According to r²SCAN, W3Ti3Ge2Si in No. 189 has a density of states within about 0.4 eV of the Fermi level of 0.694 states/eV per atom and a highest zone-centre vibration of the computed cell of 476.0 cm⁻¹.